Q: What does PBE0 give for CSe2 (Pbcn, orthorhombic) (pressurized to 4 GPa) (remark: doubtful: it includes the strain energy of another functional's geometry)?
A: The enthalpy relative to the P42/mnm structure is -18.24 meV/atom.